{"compound": "Zn2OF2", "space_group": "Ibam", "method": "DFT-r2SCAN", "effective mass of holes in the c direction [m_e]": 0.40, "mh* (∥ b) [m_e]": 14, "hole effective mass along [100] [m_e]": 33}
{"compound": "KAgHoCl5", "space_group": "C2/c", "method": "r²SCAN+rVV10", "mh* (∥ b) [m_e]": 4.9, "valence-band hole effective mass at an angle of 5° to a [m_e]": 6.1, "effective mass of holes at 5° to the ab-plane normal [m_e]": 7.7}
{"compound": "lithium yttrium indium sulfide (Li2YInS4)", "space_group": "P2/m", "method": "DFT-r2SCAN", "effective mass of holes at 19° to the bc-plane normal [m_e]": 0.61, "mh* (19° from c) [m_e]": 1.5, "mh* (∥ b) [m_e]": 1.7}
{"compound": "Bi2SeSI2", "space_group": "Pm", "method": "r²SCAN+rVV10", "mh* at 5° from [101] [m_e]": 1.0, "mh* (∥ b) [m_e]": 1.7, "mh* at 11° from [10−1] [m_e]": 2.8}
{"compound": "zinc indium gallium oxide (Zn3InGaO6)", "space_group": "Cm", "method": "DFT-r2SCAN", "mh* (∥ b) [m_e]": 5.7, "hole effective mass along [100] [m_e]": 6.1}
{"compound": "cesium sodium lithium hydride (CsNaLiH3)", "space_group": "Cmcm", "method": "DFT-r2SCAN", "effective mass of holes in the c direction [m_e]": 0.57, "hole effective mass along [100] [m_e]": 0.69, "mh* (∥ b) [m_e]": 4.8}
{"compound": "Na2(O2)Cl", "space_group": "C2/m", "method": "DFT-r2SCAN", "mh* (∥ b) [m_e]": 2.4, "hole effective mass along [100] [m_e]": 2.4}
{"compound": "Tl3Cd2SbO6", "space_group": "C2/m", "method": "DFT-r2SCAN", "mh* (18° from c) [m_e]": 0.45, "mh* (∥ b) [m_e]": 0.86, "effective mass of holes at 18° to the bc-plane normal [m_e]": 2.1}
{"compound": "cesium rubidium chloride (Cs5Rb3Cl8)", "space_group": "R-3m", "method": "r²SCAN+rVV10", "hole effective mass in the ab plane [m_e]": 2.4, "effective mass of holes in the c direction [m_e]": 2.5}
{"compound": "C4H9NO3", "space_group": "P2_12_12_1", "method": "r²SCAN+rVV10", "hole effective mass along [100] [m_e]": 5.0, "mh* (∥ b) [m_e]": 11}
{"compound": "ytterbium tungsten nitride (YbWN3)", "space_group": "C2/c", "method": "DFT-r2SCAN", "effective mass of holes at 3° to the ab-plane normal [m_e]": 1.3, "valence-band hole effective mass at an angle of 3° to a [m_e]": 3.0, "mh* (∥ b) [m_e]": 4.2}
{"compound": "bismuth gold sulfide (BiAuS2)", "space_group": "P1", "method": "r²SCAN+rVV10", "mh* at 19° from [1−10] [m_e]": 0.41, "mh* at 16° from [101] [m_e]": 0.73, "mh* at 23° from [11−1] [m_e]": 1.9}
{"compound": "indium sesquitelluride", "space_group": "Cm", "method": "r²SCAN+rVV10", "mh* (7° from c) [m_e]": 0.24, "mh* (∥ b) [m_e]": 0.63, "effective mass of holes at 7° to the bc-plane normal [m_e]": 2.5, "expt.": "In2Te3 (α, F-43m): hole mass = 1.23 m_e (334 K, Hall effect)"}
{"compound": "actinium rhodium hydride (AcRhH6)", "space_group": "R-3m", "method": "DFT-r2SCAN", "hole effective mass in the ab plane [m_e]": 0.78, "effective mass of holes in the c direction [m_e]": 0.56}
{"compound": "SnO", "space_group": "I4/m", "method": "r²SCAN+rVV10", "hole effective mass in the ab plane [m_e]": 1.0, "effective mass of holes in the c direction [m_e]": 0.69}
{"compound": "neodymium nickel gallium selenide (Nd3NiGaSe7)", "space_group": "P6_3", "method": "DFT-r2SCAN", "hole effective mass in the ab plane [m_e]": 2.8, "effective mass of holes in the c direction [m_e]": 3.9}